PbSnSe2 (R3m) was studied in revPBE0, where its calculated band-gap energy equals 1.6 eV.